Calculations on monoclinic GeSe3 (P2_1/m, monoclinic) with r²SCAN+rVV10 yield a formation energy of -0.05 eV per atom. With DFT (PBEsol), we obtain for tetragonal SnHgZr2 (P4/mmm, tetragonal) a formation energy of -0.41 eV per atom. With rVV10, we obtain for triclinic ordered ZrSe0.25S1.25Te0.5 (P1, triclinic) a formation energy of -1.43 eV per atom. Calculations on tetragonal Ag3Ba2Se2P2 (I4/mmm, tetragonal) with DFT (PBEsol) yield a formation energy of -0.56 eV per atom. With DFT-LDA, we obtain for triclinic C12H12F4CuN2 (P-1, triclinic) (remark: doubtful: it includes the strain energy of another functional's geometry) a formation energy of -0.39 eV per atom. With r2SCAN meta-GGA, we obtain for tetragonal Au3Ag5 (P4/mmm, tetragonal) a formation energy of -0.02 eV per atom. With DFT (PBEsol), we obtain for La2Pt (Pnma) a formation energy of -0.78 eV per atom. Calculations on monoclinic FeCSi (C2/m, monoclinic) (ferromagnetically ordered) with RPA@PBEsol (remark: doubtful: it includes the strain energy of another functional's geometry) yield a formation energy of 0.34 eV per atom. Calculations on triclinic CoFeSr6C8 (P-1, triclinic) with HSE06 hybrid DFT (remark: doubtful) yield a formation energy of 0.07 eV per atom. Calculations on Mo2WSi3C6 (P3m1) with DFT (PBEsol) yield a formation energy of 0.18 eV per atom. With SevenNet-l3i5 (machine-learned potential), we obtain for orthorhombic Sn2CuAg2Pd (Immm, orthorhombic) a formation energy of -0.09 eV per atom. With N12, we obtain for ScCuAl4Ge2 (R-3m) (remark: doubtful: it includes the strain energy of another functional's geometry) a formation energy of -0.23 eV per atom. With MACE-MPA-0 (machine-learned potential), we obtain for Pd2Cu3In3 (P-62m) (remark: doubtful: it relaxed to a cell whose proportions differ from the given one's by over 8%) a formation energy of -0.15 eV per atom. With BLYP+D3(BJ), we obtain for rhombohedral SnSiO3 (R3m, rhombohedral) (remark: doubtful) a formation energy of -1.96 eV per atom. Calculations on tetragonal CuAg5Ni4 (P4/mmm, tetragonal) with r2SCAN meta-GGA yield a formation energy of 0.30 eV per atom. With MS-PBEl, we obtain for Rb2IrCl2Br4 (I4/mmm) (remark: doubtful: it includes the strain energy of another functional's geometry) a formation energy of -1.01 eV per atom. With PET-OMat-S (machine-learned potential), we obtain for orthorhombic Pt4RhFe (Amm2, orthorhombic) a formation energy of -0.08 eV per atom. With DFT (PBEsol), we obtain for hexagonal CoRbO2 (P6_3/mmc, hexagonal) a formation energy of -1.13 eV per atom. With r2SCAN meta-GGA, we obtain for monoclinic Y3Ca3As2PS3 (Cm, monoclinic) a formation energy of -2.08 eV per atom. Calculations on hexagonal Pd3V (P6_3/mmc, hexagonal) with DFT (PBEsol) yield a formation energy of -0.26 eV per atom. Calculations on tetragonal Co5Ta4Ti (P4/mmm, tetragonal) with DFT (PBEsol) yield a formation energy of -0.20 eV per atom. With SCAN+rVV10, we obtain for HfSn2PtS8 (P2/m) (remark: doubtful: it includes the strain energy of another functional's geometry) a formation energy of -0.81 eV per atom. Calculations on rhombohedral TlLaSe2 (R-3m, rhombohedral) with MACE-MPA-0 (machine-learned potential) yield a formation energy of -1.47 eV per atom. With MACE-MPA-0 (machine-learned potential), we obtain for cubic InFeRuTa (F-43m, cubic) a formation energy of -0.13 eV per atom. With MS-B86bl, we obtain for tetragonal CoVNaP2 (I-4m2, tetragonal) (remark: doubtful: it includes the strain energy of another functional's geometry) a formation energy of -0.47 eV per atom. Calculations on hexagonal AuSi (P6_3/mmc, hexagonal) with PET-OMat-S (machine-learned potential) yield a formation energy of 0.15 eV per atom. Calculations on trigonal CsGeBiI6 (P312, trigonal) with r²SCAN+D3(BJ) (remark: doubtful: it includes the strain energy of another functional's geometry) yield a formation energy of -0.96 eV per atom. Calculations on Cu5Ge (C2/m) with WC (remark: doubtful: it includes the strain energy of another functional's geometry) yield a formation energy of -0.01 eV per atom. Calculations on tetragonal AgCsBr2I (I4/mmm, tetragonal) with WC (remark: doubtful: it includes the strain energy of another functional's geometry) yield a formation energy of -0.99 eV per atom. Calculations on orthorhombic In5As3S3 (Pmm2, orthorhombic) with DFT (PBEsol) yield a formation energy of -0.33 eV per atom. Calculations on MnFe2Ni (P4/mmm) with RPA@PBEsol (remark: doubtful: it includes the strain energy of another functional's geometry) yield a formation energy of 0.06 eV per atom. Experiment gives Mg2SiO4 (Pnma) a formation enthalpy of -2174 kJ/mol (298 K). Calculations on Mg2SiO4 (Cmc21) with DFT-LDA (remark: doubtful: it includes the strain energy of another functional's geometry) yield a formation energy of -3.00 eV per atom.